{"compound": "4H-CSi", "system": "complex formed by a missing Si atom and interstitial H, 4H polytype, charge -2, C1 but nearly Cs symmetry, local vibrational mode: the highest of 3, mainly a stretch of C-H", "method": "HSE06 at r²SCAN's lattice", "harm. freq. [cm^-1]": 2971}
{"compound": "dried amorphous SiO2, with strained, exposed Si and 1.4 free OH per nm²", "system": "reaction C4H9S* → C4H8 + SH* at a full inhibitor layer of butanethiol (bound by BuSH → C4H9S* + H*; 0.7 per nm²), 1.45 nm² cell", "method": "optB88-vdW//r²SCAN+rVV10", "remark": "r2SCAN+rVV10 missed its lab check on layers' densities and losses; one patch of a glass that a learned potential made; the slab has a lower form", "reaction barrier [eV]": 2.31, "reaction energy to the adsorbed products [eV]": 0.79, "reaction energy with products at infinite separation [eV]": 1.39, "energy cost of desorbing the volatile by-product [eV]": 0.60}
{"compound": "gaseous Ru(EtCp)Me", "system": "name: (ethylcyclopentadienyl)(methyl)ruthenium", "method": "ωB97M-V//ωB97X-D3(BJ)", "cation relaxation energy (E_relaxed − E_neutral geometry) [eV]": -0.34}
{"compound": "initially bare Pt(111), after adsorbing 5.0 Br per nm²", "system": "reaction HBr(g) → Br(surface) + 1/2 H2(g), 0.80 nm² cell", "method": "r²SCAN+rVV10", "remark": "this method missed its lab check; r2SCAN+rVV10's magnetism here may be an artefact", "average ΔE of reaction over the coverage range from zero to the present coverage [eV]": -1.11}
{"compound": "bare CoSi2(111), ending in a Si-Co-Si trilayer", "system": "C atom (bonded to 3 H and C) of intact adsorbed EtSH, coverage 0.91 per nm²", "method": "RPBE ΔSCF on r²SCAN+rVV10 geometries", "remark": "its lab check passed, but had no case like this; the hole is probably overscreened in this small cell; a charge-transfer final state, so the main line may lie higher", "C 1s core-level binding energy relative to EF (calibrated against one experimental peak) [eV]": 285.45}
{"compound": "ZB AsGa", "system": "B-for-Ga substitution, μi = μi(pure element) for every species", "method": "r²SCAN with HSE06 band edges", "remark": "not checked against measurements", "defect formation energy with EF halfway between the VBM and CBM [eV]": 1.73, "equilibrium charge state for a mid-gap Fermi level [e]": 0.00}
{"compound": "TaCl5* + AlCl2* -> TaCl4* + AlCl3* on Al-terminated Al3Ta (110)", "method": "optB88-vdW//rev-vdW-DF2", "remark": "this method puts whole depositions too far uphill; the program warned about an electronic state", "ΔrE for separately adsorbed species [eV]": -1.43}
{"compound": "gaseous Co(C6H12N3S2)3 (C6H12N3S2 has SMILES CN(C)C(=S)N=C([S-])N(C)C)", "system": "from the crystal with space group Pca21, 4 formula units per primitive cell", "method": "rev-vdW-DF2", "dipole moment [D]": 3.31, "mean Co–S bond distance [Å]": 2.240}
{"compound": "unsupported (-111) nanosheet comprising 6 cationic layers of m-HfO2 (P21/c)", "system": "adsorbate-free, 2 Sc substituted for Hf and 1 O removed per 44 Å² cell, Sc at the film center", "method": "LDA on r²SCAN+rVV10 geometries", "remark": "not checked against measurements", "solution energy (taking up bixbyite Sc2O3 and giving off monoclinic HfO2) [eV per Sc]": 0.807, "absolute difference in vacuum-level step between the doped and undoped films [eV]": 0.12}
{"compound": "otherwise bare amorphous InGaZnO4 slab carrying 12.0 adsorbed HF per nm²", "system": "removal of one surface atom as GaF3(g), lateral cell area of 1.16 nm²", "method": "rev-vdW-DF2//r²SCAN+rVV10", "remark": "not checked against measurements; a rebuilt layer, which a real surface needn't reach; an upper bound; one patch of a glass that a learned potential made", "lowest-energy removal cost among the sites examined, any ligands taken off the surface [eV]": 3.34}
{"compound": "Ir", "space_group": "#225", "system": "gallium on an iridium site at a coherent twin boundary (CTB) on (111)", "method": "PBEsol on r²SCAN geometries", "remark": "not checked against measurements", "ΔE_seg (site adjacent to the fault plane, nearest position, negative = segregation favored) [eV]": -0.140}
{"compound": "O-terminated TiN(111) with 1 ML O on the sites of the next N layer and H on 1/3 of the O atoms", "system": "tricarbonyl(trimethylenemethane)ruthenium adsorbed, 0.93 nm² supercell, gas pressure 10 Pa", "method": "transition-state theory on r²SCAN+rVV10", "remark": "not checked against measurements", "log10 θeq of the intact molecule at 250 °C, neglecting reactions": -7.1}
{"compound": "gas-phase dipolar dissociation e⁻ + La(OH) → La⁺ + OH⁻ + e⁻", "method": "B2GP-PLYP-D3(BJ)//ωB97X-D3(BJ)", "remark": "not checked against measurements; an atom's spin-orbit lowering may be too small", "0 K thermochemical limit for the reaction [eV]": 9.26}
{"compound": "Σ7 (321)[-111] symmetric tilt grain boundary in fcc Al", "method": "r²SCAN + Landauer transport", "remark": "this method missed its lab check", "resistance-area product [fΩ m²]": 0.377, "average probability of electron reflection [%]": 34.5, "conductance per area from the Landauer formula [×10¹⁵ S/m²]": 0.9156}
{"compound": "amorphous Si3N4 with 4.3 NH2 and 4.3 NH per nm², carrying the product of N-H* + Mo(NtBu)2(NMe2)2 → N-Mo(NtBu)2(NMe2)* + HNMe2", "system": "reaction Mo(NtBu)2(NMe2)* + H2 → MoH(NtBu)(NHtBu)(NMe2)*, 2.33 nm² supercell, gas pressure 10 Pa", "method": "transition-state theory on r²SCAN+rVV10", "remark": "not checked against measurements; its edge-sharing tetrahedra may be unusually reactive; one patch of a glass that a learned potential made; the slab has a lower form; with estimated vibrations", "log10 A (s⁻¹), reaction from the adsorbed state, 250 °C": 10.4, "log10 of the first-order rate constant for reaction of the adsorbed species, in s⁻¹, at 250 °C": -1.0}
{"compound": "gaseous In(hmds)", "system": "name: (bis(trimethylsilyl)amido)indium", "method": "ωB97M-V without VV10//ωB97X-D3(BJ)", "remark": "not checked against measurements", "rotationally averaged electronic polarisability in the static limit [Å^3]": 25.7}